Calculated properties

Task: estimate the r2SCAN meta-GGA result for the (100) face of ScTiTaO6 (P42nm, No. 102) (7.1 Å film).
Answer: ionization potential 8.10 eV

Task: estimate the r2SCAN meta-GGA result for a slab cut parallel to the (100) plane of CsBi2F7 (about 7 Å thick (on the ordered crystal's own axes), with Cl for the outermost F).
Answer: electron affinity 3.52 eV

Task: estimate the optB86b-vdW result for the (010) face of Y6CSe3S2 (C2/m, No. 12) (11.6 Å film).
Answer: density of states within about 0.2 eV of the Fermi level 0.614 states/eV per atom

Task: estimate the DFT (PBEsol) result for substitutional Nb on the Co site in γ′-TaCo3 (1 in 24).
Answer: substitution energy 1.36 eV

Task: estimate the r2SCAN meta-GGA result for the (110) surface of TaWMoSi6 (I4mm) (9.1 Å film).
Answer: surface energy 2.32 J/m2

Q: What does HSE06 hybrid DFT give for the (110) face of Au8Zn2Sn (C2/m, No. 12) (7.7 Å film) (remark: doubtful: the cells may differ in a second way, such as a distortion that only some of them made, so their differences needn't come from the stated change)?
A: The work function is 4.43 eV.

Q: What does rVV10 give for VTeSe4 (C2/m, No. 12)?
A: The bulk modulus is 36 GPa.

Task: estimate the HSE06 hybrid DFT result for the (101) face of PtIn2 (I4/mcm, No. 140) (10.6 Å film).
Answer: calculated band gap 0.00 eV